Cd₆HgSe₇ (R3m, rhombohedral), neutral missing Cd atom (site 1 of 6), 42-atom supercell | HSE06 (remark: doubtful: the run may have ended in a false, metastable or unconverged electronic or spin state) | theoretical widest gap near the Fermi level 0.854 eV | theoretical gap between filled and empty levels 0.000 eV
alpha-NiMoO4 (C2/m), W substituting for Mo (site 1 of 2), 12.5% W | HSE06 | theoretical widest gap near the Fermi level 4.220 eV | theoretical gap between filled and empty levels 4.220 eV | net spin moment of the cell 16 μB | largest spin moment on one atom 1.745 μB [experiment: undoped NiMoO4 (C2/m): band gap = 2.2 eV]
Zn4SSe3 (P-43m) | HSE06 | theoretical widest gap near the Fermi level 2.589 eV | theoretical gap between filled and empty levels 2.589 eV
chalcopyrite AgInS2 (I-42d), Mo substituting for In, 1 in 8 | HSE06 | theoretical widest gap near the Fermi level 0.539 eV | net spin moment of the cell 1.001 μB | largest spin moment on one atom 0.794 μB [experiment: undoped AgInS2 (chalcopyrite, I-42d): band gap = 1.9 eV (direct, at unspecified low temperature, electroreflectance)]